When the band of the C-H stretch of CH bonded to two C and O (one mode per cell) at the reacting site after the step O-HfCl3* + iPrOH → O-HfCl2(OiPr)* + HCl (earlier: HfCl4 binds at O-H and loses Cl as HCl) on low-cristobalite SiO2(101) (single-silanol coverage: 4.9 nm⁻²) (cell area 1.6 nm²) is calculated with rev-vdW-DF2 (remark: the product may have lower forms), the mean bond distance of the stretching bonds is 1.107 Å.